| Crystal | Space group | System | Method | Remark | Result |
|---|---|---|---|---|---|
| BN | F-43m | C on N's site | hybrid DFT (HSE06) | - | C–B nearest-neighbour bond length for charge 0 1.55 Å; displacement of C from the lattice site in charge state 0 0.06 Å |
| Ti(cyclo[CCHCHCHCH]) adsorbed on Al-terminated Al3Ti(110) | - | - | rev-vdW-DF2 | this method missed its lab check | energy of formation from Ti(s), CH4(g) and H2(g) 4.76 eV |
| alpha-Al2O3 | R-3c | B_{O} center, in the growth that favours it most, with chemical potentials relative to the elements of -0.09 eV for B and -5.51 eV for O | r2SCAN with HSE06 band edges | an unsure finite-size correction; not checked against measurements | formation energy in the +5 charge state with the Fermi level at the valence band maximum -10.88 eV; formation energy in the +4 charge state with the Fermi level at the valence band maximum -8.15 eV; formation energy in the +3 charge state with the Fermi level at the valence band maximum -6.34 eV; formation energy in the -3 charge state with the Fermi level at the valence band maximum 25.39 eV |
| Co(0001) (clean surface) | - | surface Co atom (bonded to H and 9 Co, and to Si of the adsorbate; 0.1 Å above the adsorbate-free surface's top heavy atom; one of 3 alike) beside reacted SiH4 (split into SiH3 (on Co) and H (on Co)), coverage 1.19 per nm² | r2SCAN on r2SCAN+rVV10 geometries | other products may be lower | net Bader charge of the cobalt atom in the ground state -0.07 e; final-state partial charge on Co from Bader analysis, including the charge of the core hole -0.13 e; local spin magnetic moment on Co in the ground state 1.51 μB; μ_spin(Co) with the core hole 0.37 μB |